formula, symmetry, case, method, remark, phonon frequency f_50 at 50% of the accumulated κph [THz], phonon MFP at 50% thermal conductivity accumulation [nm]
wurtzite InN, P63mc, "Y on In's site, neutral, 1e20 defects/cm³, 300 K, relaxation-time approximation", HSE06 (partly with r2SCAN force constants) + T-matrix and Boltzmann transport, the same calculation in r2SCAN missed its lab check, 2.2, 220
cubic GaSb, -, "H_Sb, uncharged, H shifted off its lattice site, akin to an interstitial next to a vacancy, 1E20 defects per cm³, temperature 300 K, relaxation-time approx.", r2SCAN + T-matrix and Boltzmann transport, "this method missed its lab check; rough, as an atom is too loosely held to be harmonic", 0.79, 180
rock salt MgO, -, "Zr_Mg, charge state +1, 1 unpaired electron, free-carrier scattering neglected, defect concentration 1 × 10²⁰ cm⁻³, T = 300 K, RTA", r2SCAN + T-matrix and Boltzmann transport, this method missed its lab check on dopants that give free carriers; the defect's scattering is probably a little low; leaves out scattering by the defect's spin or reorientation, 6.0, 23
diamond-cubic Ge, Fd-3m, "Nb on Ge's site, charge +1, Nb relaxed off the site, like an interstitial beside a vacancy, no free-carrier scattering, 1e20 defects/cm³, 300 K, relaxation-time approximation", r2SCAN + T-matrix and Boltzmann transport, "this method missed its lab check on dopants that give free carriers; rough, as its electronic state depends on the k-points", 0.85, 1500
monoclinic HfO2, P21/c, "Au_Hf, 1E20 defects/cm3 of charge -3, Au shifted off its lattice site (interstitial-like, adjacent vacancy), no phonon scattering by carriers, single-mode RTA, 300 K", r2SCAN + T-matrix and Boltzmann transport, this method missed its lab check on dopants that give free carriers; the defect's scattering is probably a little low; the host's anharmonic force constants fit less well than usual, 2.3, 16
alpha-Al2O3, -, "S_O, 1E20 defects/cm3 of charge +4, S shifted off its lattice site (interstitial-like, adjacent vacancy), no phonon scattering by carriers, single-mode RTA, 300 K", HSE06 (partly with r2SCAN force constants) + T-matrix and Boltzmann transport, the same calculation in r2SCAN missed its lab check on dopants that give free carriers; the defect's scattering is probably a little low, 3.8, 46
wurtzite AlN, P63mc, "W_Al, charge state +2, 1 unpaired electron, free-carrier scattering neglected, defect concentration 1 × 10²⁰ cm⁻³, T = 300 K, RTA", PBEsol (partly with r2SCAN force constants) + T-matrix and Boltzmann transport, "the same calculation in r2SCAN missed its lab check on dopants that give free carriers; the defect's scattering is probably a little low; leaves out scattering by the defect's spin or reorientation; from a small supercell, whose images affect the defect strongly; the force constants are rough; sensitive to a small gap between the defect's levels", 6.7, 37
α-Ga2O3, R-3c, "Zn on Ga's site, charge +1, 2 unpaired electrons, no free-carrier scattering, 1e20 defects/cm³, 300 K, relaxation-time approximation", r2SCAN + T-matrix and Boltzmann transport, this method missed its lab check on dopants that give free carriers; the defect's scattering is probably a little low; leaves out scattering by the defect's spin or reorientation; the change in the bonds probably reaches beyond the atoms calculated; sensitive to a small gap between the defect's levels, 2.5, 66